First-principles data

We ran ωB97X-D3(BJ) on gaseous Rh(Me-amd)(CO)2⁺ (doublet, cation of: dicarbonyl(N,N'-dimethylacetamidinato)rhodium) and found that its Rh-N distance (center to ligand) is 2.042 Å, its Rh-C distance (center to ligand) is 1.913 Å, its C-Rh-C angle is 90 degrees, its smallest C-Rh-N angle is 103 degrees, its largest C-Rh-N angle is 167 degrees and its N-Rh-N angle is 64 degrees.